Calculated properties

Crystal & Space group & System & Theory & Result \\
\hline
(010) Li$_{5}$AlO$_{4}$ surface & Pmmn & 6.4 Å thick film & WC & electron affinity χ 1.5 eV \\
LiAlH4 & P-43m & (110) surface, 8.5 Å film & hybrid DFT (HSE06) & theoretical smallest direct gap 5.346 eV \\